r2SCAN+rVV10 run on amorphous HfO₂ with 6.7 OH per 100 Å² of surface, reaction O-H* + Hf(NMe2)4 → O-Hf(NMe2)3* + HNMe2 (Hf(NMe2)4 = tetrakis(dimethylamido)hafnium) at a full inhibitor layer of butyl(dimethylamino)dimethylsilane (bound by SiMe2(nBu)(NMe2) + H* → SiC6H15* + C2H7N; 2.5 per nm²), 1.19 nm² cell (remark: a surface atom is drawn up, over an unknown barrier; an unconfirmed saddle; one patch of a glass that a learned potential made) finished: d(H–N) of the reacting pair at the TS = 1.38 angstrom, d(Hf–O) of the reacting pair at the TS = 2.35 angstrom, d(O–H) of the reacting pair at the TS = 1.16 angstrom, d(Hf–N) of the reacting pair at the TS = 2.21 angstrom
r2SCAN+rVV10 run on amorphous SiO2 with 4.1 OH per nm², reaction [C8H17O3P]H* + Hf(NMe2)4 → [C8H17O3P]Hf(NMe2)3* + HNMe2 (Hf(NMe2)4 = tetrakis(dimethylamido)hafnium) at a full inhibitor layer of octylphosphonic acid (bound by OctPO3H2 + OH* → PC8H18O3* + H2O; 4.1 per nm²), 1.45 nm² cell (remark: one patch of a glass that a learned potential made; the slab has a lower form) finished: d(H–N) of the reacting pair at the TS = 1.03 angstrom, d(Hf–O) of the reacting pair at the TS = 2.90 angstrom, d(O–H) of the reacting pair at the TS = 1.86 angstrom, d(Hf–N) of the reacting pair at the TS = 2.19 angstrom